Simulation summary

## Ge3Si3N8 (R3, rhombohedral), biaxially strained by +1.5% in the (0001) plane
G0W0+BSE results
n(589 nm) with excitonic effects: 2.270

## ZnAl4As4S (R3m), -2.4% biaxial strain in the (0001) plane
MACE-MPA-0+D3(BJ) (machine-learned potential) results
atomic volume: 21.5 A^3/atom

## HfTiAu2 (C2/m), +1.2% uniaxial strain along [100]
DFT-PBEsol results
density of states within about 0.2 eV of the Fermi energy: 0.779 states/eV per atom
degree of spin polarisation around EF: 16.59 %
maximum site-projected spin moment: 0.850 Bohr magnetons
strain energy: 0.401 meV/atom
uniaxial stress (+ tensile, − compressive): 0.781 GPa

## AuUSb2 (P4/nmm, tetragonal), biaxially strained by +2% in the (001) plane
HSEsol results
calculated energy band gap: 0.00 eV

## GaAlSc3N5 (Imm2, orthorhombic)
hybrid DFT (HSE06) results
calculated energy band gap: 1.80 eV

## TiIn2CoO6 (R3, rhombohedral), +2.25% equibiaxial strain in (0001), other strain components zero
DFT-PBEsol results
mean nearest-neighbour distance: 2.006 Å
minimum first-shell distance around Ti: 1.912 Å
longest center-to-vertex distance in the Ti coordination polyhedron: 2.120 Å

## Al2CuCo (P4/mmm, tetragonal)
BEEF-vdW results
remark: without LO-TO splitting
ω_max(Γ): 359 cm-1

## MoCr4Nb2Ta (Pmmm, orthorhombic)
hybrid DFT (HSE06) results
density of states within about 0.2 eV of the Fermi energy: 0.497 states/eV per atom
VRH shear modulus G: 67.59 GPa
Hill Young's modulus EH: 184.6 GPa
VRH Poisson's ratio: 0.365
aggregate compressional wave velocity VP: 5.712 km s⁻¹
transverse wave speed cT in a polycrystalline solid: 2.632 km s⁻¹

## SnNi6Sr2 (C2/m, monoclinic), -0.5% strain applied along the [100] axis
SevenNet-l3i5 (machine-learned potential) results
strain energy: 0.081 meV/atom
uniaxial stress (+ tensile, − compressive): -0.305 GPa

## SnCdSeTe, two-dimensional (2D) nanosheet, +1% in-plane biaxial strain
DFT (LDA) results
lowest ω_opt(Γ) (< 0 if imaginary): 14.31 cm-1

## BiAlSe (Pnma, orthorhombic)
DFT-PBEsol results
remark: doubtful
RI at 589 nm: 4.851
k (589 nm): 1.098

## Y3AgPd2Si2Ge (Amm2)
DFT-PBEsol results
calculated energy band gap: 0.00 eV